DFT results

According to r²SCAN, the (110) surface of ordered Sc0.8Al0.2N [I4/mmm] (8.8 Å film) has an ionisation energy of 3.67 eV. According to MACE-MPA-0 (machine-learned potential), a neutral O vacancy (site 1 of 2) in Hf3ZrO8 [I-42m] (24-atom cell, from the pure elements) has a defect formation energy of 5.77 eV. As measured, Rb2NiF6 (Fm-3m) has a = 8.44 Å (cubic). At the GGA-PBEsol level, Rb2NiF6 [Fm-3m] shows a lattice parameter a of 8.411 Å. According to GGA-PBEsol, ordered TiGe0.5Si1.5 [P2/c] has a lattice parameter a of 4.817 Å, a b-axis lattice constant of 8.268 Å, a cell length c of 4.921 Å, a density ρ of 4.905 g/cm^3, a mean NN distance of 2.550 Å and a cell angle beta (conventional cell) of 119.2 °.